First-principles data

[r2SCAN on HSE06 geometries] 4H-SiC, nearest-neighbor Ge_Si–O_C pair, 4H phase, S = 1/2 center at the C h site and Si k site, net charge +1 e, local symmetry close to Cs: net unpaired spin on all carbon atoms combined = 0.24 electrons, net unpaired spin on all germanium atoms combined = 0.43 electrons, net unpaired spin on all oxygen atoms combined = 0.12 electrons, net unpaired spin on all silicon atoms combined = 0.21 electrons